{"formula": "KSrAs", "sg": "P4/nmm", "case": "same cell size and shape as KSrSb", "xc": "DD-RSH-CAM", "computed smallest direct gap [eV]": 1.371, "median energy of the optical transitions [eV]": 3.715}
{"formula": "hexagonal-diamond Ge", "sg": "P6_3/mmc", "case": "biaxially strained by +1.5% in the (11-20) plane", "xc": "HSE06", "computed smallest direct gap [eV]": 0.335, "energy relative to the unstrained cell [meV/atom]": 5.853, "mean in-plane stress, positive in tension [GPa]": 3.080}
{"formula": "Sr2BiNbO6", "sg": "C2/m", "case": "same cell size and shape as Ba2BiNbO6", "xc": "DD-RSH-CAM", "computed smallest direct gap [eV]": 3.884}
{"formula": "WS2", "sg": "P-6m2", "case": "biaxially strained by +1.5% in the (0001) plane", "xc": "rev-vdW-DF2", "computed smallest direct gap [eV]": 1.628, "measured": "unstrained WS2 (P63/mmc): smallest direct gap = 2.0 eV (300 K, A exciton transition energy, exciton binding not added)"}
{"formula": "C16H10ZnN4O2", "sg": "P-1", "case": "uniaxial strain ε = -2.4% along [100]", "xc": "rVV10", "computed smallest direct gap [eV]": 2.390}
{"formula": "ZnGa3AsTe4", "sg": "P1", "xc": "r2SCANh", "computed smallest direct gap [eV]": 1.589}
{"formula": "LiH", "sg": "Fm-3m", "xc": "WC", "computed smallest direct gap [eV]": 2.811}
{"formula": "In5Ga3Te4Se4", "sg": "P3m1", "case": "6 GPa", "xc": "HSE06+D3", "computed smallest direct gap [eV]": 0.893}